DFT results

formula  space group  case  functional  strain energy per atom [meV atom⁻¹]  uniaxial stress (tension positive) [GPa]
ordered Zr<sub>0.5</sub>Ti<sub>0.5</sub>N  C2/m  -4.5% strain along [001], no Poisson relaxation  PET-MAD-S 1.6 (machine-learned potential)  30.75  -21.19